We ran transition-state theory on rev-vdW-DF2//r2SCAN+rVV10 (no better than guessing on published processes) on the initial uptake of (cyclopentadienyl)tris(dimethylamido)hafnium after the inhibitor methanethiol (100 Pa; a full layer wherever it stays) on bare Cu(111) versus amorphous HfO2 with 6.7 OH per nm² (precursor at 10 Pa) (remark: this method missed its lab check on sticking probabilities; first steps on ideal surfaces, not a film's selectivity; one patch of a glass that a learned potential made; the limits are for a further step that takes 1 s or no time; this approach missed its lab check on selectivity; uptake on HfO2 may be too low) and found that its lower limit of log10 of the uptake-rate ratio Cu(111)/HfO₂ at 150 °C is -16.1 and its orders of magnitude by which uptake on Cu(111) is faster than on HfO₂ at 150 °C, upper limit is -1.9.